{"formula": "strontium zirconium titanium oxide (Sr3ZrTi2O9)", "sg": "P4/mmm, #123", "xc": "rigid-ion Morse (force field)", "wavenumber of the lowest-lying optical phonon at the Brillouin zone centre (negative if imaginary) [cm⁻¹]": 87.74}
{"formula": "niobium carbide (NbC)", "sg": "P-6m2, #187", "xc": "DFT-PBE", "wavenumber of the lowest-lying optical phonon at the Brillouin zone centre (negative if imaginary) [cm⁻¹]": 477.4}
{"formula": "PbMg2SSe2", "sg": "P-3m1, #164", "xc": "PET-OMAD-S (machine-learned potential)", "wavenumber of the lowest-lying optical phonon at the Brillouin zone centre (negative if imaginary) [cm⁻¹]": 67.79}
{"formula": "cobalt lanthanum boride (Co3LaB)", "sg": "Pm-3m, #221", "xc": "MACE-MPA-0 (machine-learned potential)", "wavenumber of the lowest-lying optical phonon at the Brillouin zone centre (negative if imaginary) [cm⁻¹]": 92.37}
{"formula": "ordered Sc0.25In0.5Al0.25N", "sg": "P3m1, #156", "xc": "PET-MAD-S 1.6 (machine-learned potential)", "wavenumber of the lowest-lying optical phonon at the Brillouin zone centre (negative if imaginary) [cm⁻¹]": 70.14}
{"formula": "TiRuIrAl", "sg": "P4mm", "case": "+1.2% biaxial strain in the (110) plane", "xc": "DFT-r2SCAN", "wavenumber of the lowest-lying optical phonon at the Brillouin zone centre (negative if imaginary) [cm⁻¹]": 134.4}
{"formula": "tungsten sulfide (WS2)", "sg": "P63/mmc, #194", "case": "(0001) in-plane biaxial strain of +3.6%", "xc": "PET-OMat-S+D3(BJ) (machine-learned potential)", "wavenumber of the lowest-lying optical phonon at the Brillouin zone centre (negative if imaginary) [cm⁻¹]": 22.39}
{"formula": "yttrium scandium indium nitride (YSc2InN4)", "sg": "I4/mmm, #139", "xc": "r2SCAN+D3(BJ)", "wavenumber of the lowest-lying optical phonon at the Brillouin zone centre (negative if imaginary) [cm⁻¹]": 137.8}
{"formula": "BaLiAgGeSe4", "sg": "I-4, #82", "case": "uniaxial strain ε = +2% along [001]", "xc": "DFT-r2SCAN", "wavenumber of the lowest-lying optical phonon at the Brillouin zone centre (negative if imaginary) [cm⁻¹]": 37.26}
{"formula": "Ag2BiSbO6", "sg": "R3, #146", "xc": "MACE-MPA-0 (machine-learned potential)", "remark": "doubtful: it relaxed to a cell whose proportions differ from the given one's by over 8%", "wavenumber of the lowest-lying optical phonon at the Brillouin zone centre (negative if imaginary) [cm⁻¹]": 55.24}
{"formula": "Mo-Ru compound MoRu", "sg": "P-6m2, #187", "xc": "DFT-r2SCAN", "wavenumber of the lowest-lying optical phonon at the Brillouin zone centre (negative if imaginary) [cm⁻¹]": 126.8}
{"formula": "CdCu2ZnO4", "sg": "Pmm2", "xc": "MACE-MPA-0 (machine-learned potential)", "wavenumber of the lowest-lying optical phonon at the Brillouin zone centre (negative if imaginary) [cm⁻¹]": -148.5}